Simulation summary

According to HSE06+SOC, NbO2 (P21/c) has an undoped Seebeck coefficient at 600 K of -684 μV/K and an undoped Seebeck coefficient at 900 K of -517 μV/K.
At the r2SCAN level, Cu2MnGaS4 (I-42m) (at 300 K) shows a median mean free path of heat carriers of 150 nm, a v_median of heat-carrying phonons of 2.5 km/s and a τ_median of heat-conducting phonons of 56 ps.
According to PBEsol+SOC, CSbZr2 (P63/mmc) has a critical temperature Tc (Coulomb pseudopotential μ* = 0.10) of 2.1 K and a critical temperature Tc (Coulomb pseudopotential μ* = 0.16) of 0.64 K.
According to r2SCAN+SOC, electrons as charge carriers in I6K2O18Zr (R-3) has a Seebeck coefficient (1e+18 cm⁻³ doping, 300 K) of -691 μV/K, a Seebeck coefficient (1e+19 cm⁻³ doping, 300 K) of -492 μV/K, a Seebeck coefficient (1e+20 cm⁻³ doping, 300 K) of -293 μV/K and a Seebeck coefficient (1e+21 cm⁻³ doping, 300 K) of -92 μV/K.